At the HSE level, AgCuHgGeTe4 in I-4 shows a calculated max. energy gap near E$_{F}$ of 0.222 eV and a calculated energy gap between occupied and unoccupied states of 0.222 eV.